Simulation summary

Calculations on hexagonal Y2Th3Sn3 (P6_3/mcm) with DFT (r2SCAN) yield a rigidity modulus of 37 GPa and a modulus of elasticity in tension of 94 GPa. Calculations on orthorhombic Fe6GeSb3 (Cmcm) with DFT (r2SCAN) yield a ρ of 7.93 g/cm³, a ΔE vs. competing phases of 169 meV atom⁻¹, an atomization energy per atom of 3.82 eV per atom and a N(EF) of 0.51 per eV per atom. Calculations on tetragonal Ru2Al3 (I4/mmm) with DFT (r2SCAN) yield a ΔEf of -0.77 eV per atom. With DFT (PBEsol), we obtain for rhombohedral Na6Ba2SrTe6 (R-3) a magnetic moment of 0.00 Bohr magnetons per atom. With the study of a defect (r²SCAN, against HSE06's band edges, with one trapped carrier's self-interaction removed), we obtain for germanium on the arsenic site in triclinic KAlAs2S5 (P1) an impurity formation energy for a Fermi level at the center of the band gap of 1.09 eV. With r²SCAN+rVV10, we obtain for a (10-10) slab of hexagonal Li3Al2H9 (P6_3/m) an ionization potential (semilocal DFT) of 5.26 eV and a semilocal EA of 1.46 eV. With hybrid DFT (HSE06), we obtain for tetragonal Ra2SrTi2O7 (I4/mmm) a calculated Eg (direct) of 3.54 eV and a calculated band-gap energy (incl. SOC) of 3.37 eV. Calculations on tetragonal Sc4Ge2C (I4/mmm) with DFT (PBEsol) yield a ρ of 4.32 g/cm³, a ΔE vs. competing phases of 23 meV atom⁻¹ and a N(EF) of 0.11 per eV per atom. With hybrid DFT (HSE06), we obtain for CaHf3O7 (Cmcm) a volume per atom of 12.4 Å^3/atom. Calculations on hexagonal Ba2MgH6 (P6_3mc) with r²SCAN+rVV10 yield a volume per atom of 14.1 Å^3/atom. With DFT (r2SCAN), we obtain for hexagonal Re4RuC3 (P-6m2) a rigidity modulus of 222 GPa and a modulus of elasticity in tension of 562 GPa. Calculations on the (100) surface of In3GaSb4 (P-43m) with the study of adsorption in HSE06 (starting from r²SCAN+rVV10's structures) yield a hybrid-DFT (HSE06) adsorption energy for *O of 1.08 eV, a hybrid-DFT (HSE06) adsorption energy for *S of -0.04 eV and a HSE06 adsorption energy of O relative to that of S of 1.12 eV.